Formula; Symmetry; Case; Method; Result; experimental value
Ca2PN3; Cmc2_1; -; r²SCAN; "mass per unit volume 3.073 g cm⁻³; average nearest-neighbor distance 1.883 angstrom; cell length a 10.83 angstrom; cell parameter along the b axis 6.146 angstrom; lattice parameter c 4.971 angstrom; Ca–neighbour distance averaged over the 4 closest atoms 2.417 angstrom"; -
Ta3Nb3Zn2; R-3; 2 + 2 superlattice; r²SCAN; "mass per unit volume 11.59 g cm⁻³; average nearest-neighbor distance 2.611 angstrom; cell length a 7.271 angstrom; lattice parameter c 17.88 angstrom; Ta–neighbour distance averaged over the 14 closest atoms 2.992 angstrom; Nb–neighbour distance averaged over the 14 closest atoms 2.992 angstrom"; -
Zr4MnFe3; P4/mmm; -; GGA-PBEsol; "mass per unit volume 7.959 g cm⁻³; average nearest-neighbor distance 2.696 angstrom; cell length a 3.128 angstrom; lattice parameter c 12.52 angstrom; Zr–neighbour distance averaged over the 8 closest atoms 2.710 angstrom"; -
NaBC; P63/mmc; -; r²SCAN; "mass per unit volume 2.682 g cm⁻³; average nearest-neighbor distance 1.959 angstrom; cell length a 2.808 angstrom; lattice parameter c 8.306 angstrom; Na–neighbour distance averaged over the 12 closest atoms 2.634 angstrom"; -
Cu5Pt5InPb; Pmm2; 2 + 2 superlattice; r²SCAN; "mass per unit volume 14.99 g cm⁻³; average nearest-neighbor distance 2.601 angstrom; cell length a 3.985 angstrom; cell parameter along the b axis 11.72 angstrom; lattice parameter c 7.664 angstrom; Pt–neighbour distance averaged over the 12 closest atoms 2.801 angstrom"; -
Al2SbAs; P-3m1; (2+2) SL; r²SCAN; "mass per unit volume 5.026 g cm⁻³; average nearest-neighbor distance 2.709 angstrom; cell length a 3.838 angstrom; lattice parameter c 12.98 angstrom; As–neighbour distance averaged over the 6 closest atoms 2.656 angstrom; Sb–neighbour distance averaged over the 6 closest atoms 2.843 angstrom"; -
TiAl3-type VPd3; -; -; r²SCAN; "mass per unit volume 10.59 g cm⁻³; average nearest-neighbor distance 2.728 angstrom; cell length a 3.858 angstrom; lattice parameter c 7.801 angstrom; Pd–neighbour distance averaged over the 12 closest atoms 2.738 angstrom"; a = 3.847, c = 7.753 Å (D022)
HfZrIr3Ni3; Pmmm; (2+2) SL; r²SCAN; "mass per unit volume 14.93 g cm⁻³; average nearest-neighbor distance 2.693 angstrom; cell length a 3.862 angstrom; cell parameter along the b axis 3.888 angstrom; lattice parameter c 15.14 angstrom; Hf–neighbour distance averaged over the 12 closest atoms 2.712 angstrom"; -
Mn6CoNi; P-6m2; (2+2) SL; GGA-PBEsol; "mass per unit volume 9.080 g cm⁻³; average nearest-neighbor distance 2.412 angstrom; cell length a 2.444 angstrom; lattice parameter c 31.61 angstrom; Co–neighbour distance averaged over the 12 closest atoms 2.425 angstrom; Ni–neighbour distance averaged over the 12 closest atoms 2.453 angstrom"; -
RuBi; Pnma; -; r²SCAN; "mass per unit volume 12.51 g cm⁻³; average nearest-neighbor distance 2.706 angstrom; cell length a 5.911 angstrom; cell parameter along the b axis 4.058 angstrom; lattice parameter c 6.862 angstrom; Bi–neighbour distance averaged over the 6 closest atoms 2.764 angstrom"; -
MgCdAt4; I-4; (1+1) SL; HSE; "mass per unit volume 5.571 g cm⁻³; average nearest-neighbor distance 2.854 angstrom; cell length a 6.885 angstrom; Mg–neighbour distance averaged over the 4 closest atoms 2.843 angstrom; Cd–neighbour distance averaged over the 4 closest atoms 2.906 angstrom"; -
Ba2CrWNi2As4; C222; (2+2) SL; GGA-PBEsol; "mass per unit volume 7.555 g cm⁻³; average nearest-neighbor distance 2.595 angstrom; cell length a 5.575 angstrom; cell parameter along the b axis 13.12 angstrom; lattice parameter c 11.15 angstrom; Cr–neighbour distance averaged over the 4 closest atoms 2.395 angstrom"; -